Simulation summary

Formula; Space group; Case; Theory; Remark; Result
gallium- and gadolinium-codoped wurtzite AlN, with 4.17% and 4.17% of cation sites occupied, respectively; -; no applied stress, one SQS realization with cell contents Al₄₄Ga₂Gd₂N₄₈; r2SCAN+rVV10; this method missed its lab check; "ε∞ (E ⊥ c) 4.41; high-frequency dielectric constant parallel to the c axis 4.57"
shorted PbZr₀.₅Ti₀.₅O₃-based FeCAP (P4mm phase, (001) orientation) with Au(001) electrodes; -; 16 cation planes thick, ending in (Zr,Ti)O2 below and PbO above, ordered alloy, fcc Au strained to fit the film, abrupt single-domain model, polarized away from the top interface; LDA on r2SCAN+rVV10 geometries; "the same calculation in HSE06 missed its lab check; sensitive to the k-mesh"; "electron barrier height for polarization directed away from the interface 2.02 eV; electron Schottky barrier height with polarization pointing toward the interface 0.49 eV; Φp (P pointing away from the interface) 0.34 eV; Φp (P pointing toward the interface) 1.87 eV"
S substituting for Si at the coincidence interface of C54 TiSi2(001) with N-terminated wurtzite AlN(000-1); -; one solute atom per 0.79 nm², matched at 4:9 surface cells, rotated by 0.1°, AlN strained by 2.5% and 1.9%, with a the shortest axis and c the longest; RPBE; "not checked against measurements; an idealized interface, with no sites tried inside the AlN"; energy of the solute at its most stable segregation site minus that on a substitutional site in bulk TiSi₂ -0.70 eV
diamond cubic Si; Fd-3m; Au on Si's site next to Bi on Si's site, charge +1, spin 3/2, about C3v symmetry, nucleus: Au with 3 Si at 2.41 Å and 1 Bi at 2.75 Å, part of the defect and with the most spin; r2SCAN on HSE06 geometries; the ground state is unsure; atomic spin population (Voronoi partitioning) 0.424 electrons
wurtzite Al₀.₆₇Sc₀.₃₃N(0001) film sandwiched between two Pt(111) electrodes under short-circuit boundary conditions; -; 8 cation planes thick, ordered alloy with zigzag chains of the rarer cation, fcc Pt strained to fit the film, abrupt single-domain model, with W in place of the metal of the electrode's first plane at its top interface, polarized toward the top interface, at the interface that the polarization points toward; r2SCAN+rVV10; "not checked against measurements; an electrode reconstructed"; "d(outermost film cations–first electrode plane) 2.64 Å; buckling of the interfacial electrode plane 0.20 Å; net Bader charge on the half of the electrode adjacent to the interface -3.00 e/nm²; mean Bader charge on the outermost nitrogen atoms of the film -2.21 e; max. height of film N above the film's terminating cation layer -0.49 Å"
TiBr surface species on C54-TiSi₂(131) with Si and Ti in the outermost layer (axis lengths a < b < c); -; -; optB88-vdW//rev-vdW-DF2; the same calculation in rev-vdW-DF2 missed its lab check; E_form (ref. Ti(s), HBr(g), H₂(g)) -2.52 eV
saddle point for the gas-phase Sn(CH₃)₄ + GeH₄ → SnH(CH₃)₃ + GeH₃CH₃ ligand-exchange reaction; -; reaction path with 2S+1 = 1; ωB97X-D3(BJ); -; "imag. freq. (abs. value) 449 1/cm; Sn···Ge separation in the additional bonding contact between the reactants 2.95 Å; order of the additional tin-germanium bond between the two reacting species from Mayer analysis 0.30; Hirshfeld charge of the first reactant fragment 0.04 e"
hydroxylated bixbyite In₂O₃(111) substrate with 3.4 × 10¹⁴ bridging OH groups/cm²; -; "O atom (in C2H3O2; bonded to C, and to In of the surface; accepting an H bond from O) of reacted acetic acid (split into C2H3O2 (on In) and H (on O)), adsorbate coverage of 0.56 per nm²"; r2SCAN on r2SCAN+rVV10 geometries; other products may be lower; "ground-state partial charge on O from Bader analysis -1.26 e; net Bader charge of the core-ionized oxygen atom, core-hole charge included -0.74 e; extra electrons in the adsorbate's Bader volumes with the core hole relative to the ground state (overestimate of charge transfer) 0.22"
Cu_Mo substitutional defect at the (114) symmetric [11̄0]-tilt grain boundary in C11b MoSi₂; -; solute at the Mo site with the most free volume, 1 atom per 0.81 nm²; r²SCAN; not checked against measurements; energy of the segregated solute minus that of the solute on a substitutional site in bulk MoSi₂ -1.88 eV
hydroxylated ZnO(101̄0) surface of wurtzite with 3.0 terminal OH, 3.0 bridging OH and 3.0 H₂O molecules per nm²; -; "Zr atom (in Cl3Zr; bonded to 3 Cl, and to 3 O of the surface) of the adsorbed product of the step O-H* + ZrCl4 → O-ZrCl3* + HCl, adsorbate coverage of 0.75 per nm²"; r2SCAN ΔSCF on r2SCAN+rVV10 geometries; "not checked against measurements; the product may have lower forms; less sure for a transition metal in a compound"; initial-state component of the Zr 3d5/2 binding energy shift with respect to Zr coordinated by 4 Cl atoms in gaseous ZrCl₄ -1.30 eV
SiO₂/Si(001) stack compressed biaxially by 1.5%; -; "Si atom (bonded to 4 O at 1.60 to 1.62 Å; bonded to the added O; 0.3 Å into the Si from the interface) at interstitial O (charge 0; 0.1 Å into the Si from the interface) in a stack"; HSE06 ΔSCF; "atoms' shifts narrowly missed their lab check; one small model of the interface; the frozen core made Si's shifts 12% too large in test molecules"; BE(Si 2p) − mean BE(Si 2p inside defect-free Si) 3.16 eV
amorphous Ga2O3; -; "Ga atom (bonded to 4 O; 3.74 Å from the defect) at an O vacancy (charge 0; the missing O was bonded to 3 Ga; nearest metals Ga at 1.6 Å, Ga at 1.6 Å, Ga at 2.7 Å, Ga at 3.1 Å and Ga at 3.6 Å)"; r²SCAN; "not checked against measurements; a learned potential made the glass; with the core hole its sign may differ"; "Ga 1s binding energy shift without final-state effects, relative to the Ga average in the defect-free film 0.63 eV; ΔEB(Ga 1s, initial state) with respect to the same site in the defect-free cell 0.08 eV"